First-principles data

When the gas-phase protolysis Ta(NH2)Br4 + NH3 → Ta(NH2)2Br3 + HBr is calculated with ωB97X-D3(BJ), the singlet TS entropy with respect to the isolated reactants (step 1 of 2, 298 K, 1 bar) is -153.1 J/(mol K) and the vibrational zero-point term in H(TS) − H(separated reactants) for elementary step 1 of 2 along the singlet route is 6.2 kJ mol⁻¹.